monoclinic Cd$_5$S$_3$Se$_2$ (C2, no. 5) / RS-DDH / computed largest E$_g$ near the Fermi energy 1.956 eV / computed E$_{LUMO}$ − E$_{HOMO}$ 1.956 eV